According to r2SCAN, C substituting for O complexed with Sn substituting for Hf in baddeleyite-type hafnium dioxide (on the O site with 4 Hf neighbours at a mean 2.20 Å, net spin 1 μB at charge -1 and 0 μB at charge -2) (remark: one charge is never the lowest (negative U); the host also self-traps holes; such energies were too low in their lab check) has a vertical photoluminescence energy for hole capture at charge -2 of 1.40 eV and a vertical photoionization energy for hole emission from charge state -1 of 3.25 eV.